Calculated properties

Compound	Case	Theory	Remark	Result
t-ZrO<sub>2</sub> (100) slab in vacuum (P42/nmc, 6 cation layers)	bare slab, Miller indices for a 3.6 × 3.6 × 5.2 Å cell	r²SCAN on r²SCAN+rVV10 geometries	not checked against measurements; the film left that phase as it relaxed, and what it became depends on the search	slab energy in excess of the bulk crystal divided by the total area of both surfaces 1.268 J/m²; E − E(bulk monoclinic P21/c) 573.4 meV per cation; abs. face-to-face vacuum-level offset 0.00 eV
freestanding Hf<sub>0.5</sub>Zr<sub>0.5</sub>O<sub>2</sub> membrane with (111) faces and 2 cation layers, derived from the polar oIII polymorph (Pca2_1)	polar axis along c, alternating Hf and Zr planes, 4 H<sub>2</sub>O adsorbed per 45 Å² surface cell on each side	r²SCAN+rVV10	not checked against measurements; includes the effect of the field from its faces' net charge	slab energy in excess of the bulk crystal and free H<sub>2</sub>O at 0 K, divided by the total area of both surfaces -0.272 J/m²; energy with respect to the bulk monoclinic (P21/c) phase and isolated H<sub>2</sub>O at 0 K -154.0 meV per cation
freestanding HfO<sub>2</sub> membrane with (011) faces and 8 cation layers, derived from the polar oIII polymorph (Pca2_1)	[001] polar axis, adsorbate-free, equilibrium in-plane lattice, areas and face polarity taken before relaxation	r²SCAN+rVV10	not checked against measurements; the film left that phase as it relaxed, and what it became depends on the search	slab energy in excess of the bulk crystal divided by the total area of both surfaces 1.422 J/m²; E − E(bulk monoclinic P21/c) 456.8 meV per cation; E<sub>vac</sub>(P+ face) − E<sub>vac</sub>(P− face) 0.00 eV